Q: What does PBEsol give for Cu_Pd (next to 3 Co and 9 Pd) in NiPdCo2 (P3m1) (Cu doping level: 12.5%) (remark: doubtful: the average over energy may be far from the value at the Fermi level itself, and can even change the other way)?
A: The DOS within ~0.4 eV of EF is 1.087 states/eV per atom.

Q: What does rVV10 give for O_S (site 1 of 2) in Zr4S2Se5Te (P3m1) (on 1 of 6 sublattice sites) (remark: doubtful)?
A: The DOS within ~0.4 eV of EF is 0.215 states/eV per atom.